Simulation summary

CdTe (F-43m) with Na on 6.25% of the Cd sites (9.0×10²⁰ cm⁻³), periodic array of neutral dopants, at the undoped r2SCAN+rVV10 lattice, no spin-orbit coupling | LAK on r²SCAN geometries (remark: not checked against measurements) | rms hole–impurity matrix element times supercell volume at momentum transfer 0.68 Å⁻¹, 0.19 eV from the band edge: 44 eV Å³